Q: What does WC give for I-AuBr (I41/amd) (+1.2% shear strain between [001] and [100])?
A: The calculated smallest direct gap is 1.603 eV.

Task: estimate the DFT-PBE result for triclinic CaGe2O5 (+3% uniaxial strain along [010]).
Answer: mean electron mass 0.34 electron masses

Task: estimate the DFT-PBEsol result for monoclinic Bi2FeO6Ru (C2/m) (at 4.5 GPa) (remark: doubtful).
Answer: volume 12 Å³ per atom

Q: What does rSCAN give for rock-salt KBr (Fm-3m)?
A: The hole mass (harmonic mean over directions) is 1.366 m_e.